HSE predicts that NiAgCu$_{2}$Al$_{6}$(11-20) surface (P3m1) (6.2-Å-thick slab) (remark: doubtful) has a density of electronic states g(E) within roughly 0.2 eV on either side of the Fermi level of 0.302 states/eV per atom.
DFT-LDA gives a 2D slab of monoclinic W₂ReS₆ (Cm, No. 8) (1L nanosheet) a density of electronic states g(E) within roughly 0.2 eV on either side of the Fermi level of 0.549 states/eV per atom.
HSEsol predicts that BaGa$_{2}$Ge$_{2}$(110) surface (Cmcm) (12.2-Å-thick slab) has a density of electronic states g(E) within roughly 0.2 eV on either side of the Fermi level of 0.192 states/eV per atom.
r²SCAN gives a film with its surfaces parallel to the (001) planes of Ni$_{4}$ZnO$_{5}$ (slab thickness ca. 7 Å, Miller indices {110} in the underlying cubic lattice, Fe substitution at the outermost Ni positions) a density of electronic states g(E) within roughly 0.2 eV on either side of the Fermi level of 0.165 states/eV per atom, a spin polarization P close to the Fermi level of -87.61 % and a largest on-site spin moment of 3.547 μB.
GGA-PBEsol gives the (101) surface of MgLa2Cu2 (P4/mbm) (3.5 Å film) a density of electronic states g(E) within roughly 0.2 eV on either side of the Fermi level of 1.415 states/eV per atom.
GGA-PBEsol gives FeCoSn$_{4}$(100) surface (I422) (6.3-Å-thick slab) a density of electronic states g(E) within roughly 0.2 eV on either side of the Fermi level of 0.781 states/eV per atom, a spin polarization P close to the Fermi level of -48.22 % and a largest on-site spin moment of 1.519 μB.
GGA-PBEsol gives Ca$_{3}$NiAl$_{3}$Si$_{2}$(10-10) surface (P-62m) (5.9-Å-thick slab) a density of electronic states g(E) within roughly 0.2 eV on either side of the Fermi level of 1.101 states/eV per atom.
HSE predicts that a 2D slab of Ti$_{2}$MnTe$_{6}$ (C2/m) (thickness 1 layer) has a density of electronic states g(E) within roughly 0.2 eV on either side of the Fermi level of 0.269 states/eV per atom, a spin polarization P close to the Fermi level of 64.11 % and a largest on-site spin moment of 3.945 μB.
HSE predicts that Co$_{2}$SnGe(001) surface (P2$_{1}$/c) (8.1-Å-thick slab) has a density of electronic states g(E) within roughly 0.2 eV on either side of the Fermi level of 0.520 states/eV per atom.
HISS predicts that ZrCuSn (P6$_{3}$mc) has a density of electronic states g(E) within roughly 0.2 eV on either side of the Fermi level of 0.310 states/eV per atom.
r²SCAN gives Ti$_{3}$PN (Cmcm) a density of electronic states g(E) within roughly 0.2 eV on either side of the Fermi level of 0.411 states/eV per atom.
BLYP gives a film with its surfaces parallel to the (0001) planes of MgAg$_{3}$ (ca. 7 Å thick, outermost silver exchanged for copper) (remark: doubtful) a density of electronic states g(E) within roughly 0.2 eV on either side of the Fermi level of 0.514 states/eV per atom.